First-principles data

orthorhombic CuS [Cmcm]
functional: HSE06 + SOC
undoped carriers of each sign (300 K): 6.9e+21 per cm³
undoped carriers of each sign (600 K): 6.9e+21 per cm³
undoped carriers of each sign (900 K): 6.9e+21 per cm³

Zr2TeS3 [C2/m, monoclinic]
functional: HSE06 + SOC
undoped carriers of each sign (300 K): 1.9e+16 per cm³
undoped carriers of each sign (600 K): 2.4e+18 per cm³
undoped carriers of each sign (900 K): 1.5e+19 per cm³

BiSiSe3 [R-3, rhombohedral]
functional: HSE06 + SOC
undoped carriers of each sign (600 K): 1.6e+16 per cm³
undoped carriers of each sign (900 K): 3.7e+17 per cm³

PbZrS3 [Pnma]
functional: r²SCAN + SOC
undoped carriers of each sign (900 K): 1.8e+16 per cm³

TiFeRhAl [F-43m]
functional: r²SCAN + SOC
remark: The undoped crystal's own electrons and holes change the coefficient by 10 μV/K or more up to 10¹⁹ per cm³ at 600 K and up to 10²⁰ at 900 K, and the second set's often at heavier doping and lower temperature too. Those values hang on the gap, and on giving electrons and holes the same relaxation time. HSE06 gives these bands a gap of 1.28 eV
undoped carriers of each sign (300 K): 6.4e+16 per cm³
undoped carriers of each sign (600 K): 6.6e+18 per cm³
undoped carriers of each sign (900 K): 4.1e+19 per cm³

SrAuScSe3 [P21/m]
functional: HSE06 + SOC
undoped carriers of each sign (300 K): 6.2e+14 per cm³
undoped carriers of each sign (600 K): 2.9e+17 per cm³
undoped carriers of each sign (900 K): 3e+18 per cm³

W2SeS3 [Pm]
functional: r²SCAN + SOC
remark: The undoped crystal's own electrons and holes change the coefficient by 10 μV/K or more up to 10¹⁸ per cm³ at 900 K, and the second set's often at heavier doping and lower temperature too. Those values hang on the gap, and on giving electrons and holes the same relaxation time. r2SCAN usually makes a gap too narrow. HSE06 gives these bands a gap of 1.39 eV
undoped carriers of each sign (600 K): 3.3e+15 per cm³
undoped carriers of each sign (900 K): 1.9e+17 per cm³

SrAg2SnSe4 [I222, orthorhombic]
functional: HSE06 + SOC
undoped carriers of each sign (300 K): 2.5e+13 per cm³
undoped carriers of each sign (600 K): 3.1e+16 per cm³
undoped carriers of each sign (900 K): 4.7e+17 per cm³

AgO [I41/a]
functional: r²SCAN + SOC
remark: The undoped crystal's own electrons and holes change the coefficient by 10 μV/K or more up to 10¹⁹ per cm³ at 300 K, up to 10²⁰ at 600 K and up to 10²¹ at 900 K, and the second set's often at heavier doping and lower temperature too. Those values, of which some even have their sign reversed, hang on the gap, and on giving electrons and holes the same relaxation time. r2SCAN usually makes a gap too narrow. HSE06 gives these bands a gap of 0.89 eV
undoped carriers of each sign (300 K): 2e+18 per cm³
undoped carriers of each sign (600 K): 4.8e+19 per cm³
undoped carriers of each sign (900 K): 1.7e+20 per cm³

NaSrP [P-62m]
functional: r²SCAN + SOC
undoped carriers of each sign (900 K): 1.2e+15 per cm³

RuGa3 [P4_2/mnm, tetragonal]
functional: r²SCAN + SOC
remark: The undoped crystal's own electrons and holes change the coefficient by 10 μV/K or more up to 10¹⁸ per cm³ at 600 K and up to 10¹⁹ at 900 K, and the second set's often at heavier doping and lower temperature too. Those values hang on the gap, and on giving electrons and holes the same relaxation time. HSE06 gives these bands a gap of 0.80 eV
undoped carriers of each sign (300 K): 3.8e+14 per cm³
undoped carriers of each sign (600 K): 4.4e+17 per cm³
undoped carriers of each sign (900 K): 7.3e+18 per cm³

Ca2ZnN2 [I4/mmm]
functional: HSE06 + SOC
undoped carriers of each sign (900 K): 1.5e+16 per cm³

CaZn7O8 [P3m1]
functional: r²SCAN + SOC
undoped carriers of each sign (900 K): 6.8e+15 per cm³

Bi8Te9 [R-3m, rhombohedral]
functional: HSE06 + SOC
undoped carriers of each sign (300 K): 3.2e+19 per cm³
undoped carriers of each sign (600 K): 5.8e+19 per cm³
undoped carriers of each sign (900 K): 9.3e+19 per cm³

HT-TiPtGe [Pnma]
functional: HSE06 + SOC
undoped carriers of each sign (300 K): 5.9e+19 per cm³
undoped carriers of each sign (600 K): 1.6e+20 per cm³
undoped carriers of each sign (900 K): 3.2e+20 per cm³

BaSc2S4 [Pnma]
functional: r²SCAN + SOC
undoped carriers of each sign (900 K): 3.3e+15 per cm³

CaPb3 [Pm-3m]
functional: HSE06 + SOC
undoped carriers of each sign (300 K): 1.1e+21 per cm³
undoped carriers of each sign (600 K): 1.2e+21 per cm³
undoped carriers of each sign (900 K): 1.3e+21 per cm³

ZrCl (zirconium monochloride) [R-3m, rhombohedral]
functional: HSE06 + SOC
undoped carriers of each sign (300 K): 2.3e+20 per cm³
undoped carriers of each sign (600 K): 3e+20 per cm³
undoped carriers of each sign (900 K): 4e+20 per cm³

YbMgNiH4 [P2_13, cubic]
functional: r²SCAN + SOC
remark: The undoped crystal's own electrons and holes change the coefficient by 10 μV/K or more up to 10²⁰ per cm³ at 300 K, up to 10²¹ at 600 K and up to 10²¹ at 900 K, and the second set's often at heavier doping and lower temperature too. Those values, of which some even have their sign reversed, hang on the gap, and on giving electrons and holes the same relaxation time. r2SCAN usually makes a gap too narrow. HSE06 gives these bands a gap of 1.86 eV; The holes are so heavy that they may hop rather than move in bands, which the calculation assumes
undoped carriers of each sign (300 K): 1.5e+18 per cm³
undoped carriers of each sign (600 K): 1.6e+20 per cm³
undoped carriers of each sign (900 K): 8.2e+20 per cm³

Ba3As2P [P-62m, hexagonal]
functional: HSE06 + SOC
undoped carriers of each sign (600 K): 7.6e+15 per cm³
undoped carriers of each sign (900 K): 3.8e+17 per cm³

HgBeSe2 [I-42d, tetragonal]
functional: HSE06 + SOC
undoped carriers of each sign (900 K): 4.4e+14 per cm³

Cu2CdO4 [I41/a]
functional: HSE06 + SOC
undoped carriers of each sign (900 K): 8.5e+15 per cm³

AgZnGaS3 [Cm, monoclinic]
functional: r²SCAN + SOC
undoped carriers of each sign (900 K): 2.2e+16 per cm³

KNdPdO3 [C2/m, monoclinic]
functional: r²SCAN + SOC
remark: The undoped crystal's own electrons and holes change the coefficient by 10 μV/K or more up to 10¹⁸ per cm³ at 600 K and up to 10²⁰ at 900 K, and the second set's often at heavier doping and lower temperature too. Those values, of which some even have their sign reversed, hang on the gap, and on giving electrons and holes the same relaxation time. r2SCAN usually makes a gap too narrow. In the DFT code and without spin-orbit coupling, HSE06 gives these bands a gap of 2.35 eV
undoped carriers of each sign (600 K): 1.6e+17 per cm³
undoped carriers of each sign (900 K): 4.1e+18 per cm³